{"compound": "one Ag adatom on pseudomorphic 2 ML Ag/W(110)", "method": "r2SCAN+rVV10", "remark": "this method missed its lab check on metal adatoms; the added element's arrangement is assumed", "adatom adsorption energy E_ads (gas-phase atom as zero, negative if bound) [eV]": -2.542}
{"compound": "amorphous SiO2 with 4.1 OH per nm²", "system": "reaction OH* + OctSH → C8H17S* + H2O (OctSH = 1-octanethiol), 2.90 nm² cell, gas at 10 Pa", "method": "transition-state theory on optB88-vdW//r2SCAN+rVV10", "remark": "not checked against measurements; one patch of a glass that a learned potential made; the slab has a lower form", "Arrhenius desorption energy E_des of the gaseous product, T = 250 °C [eV]": 0.48, "decadic logarithm of the rate constant for release of the gaseous product from the surface in s⁻¹ at 250 °C": 10.8}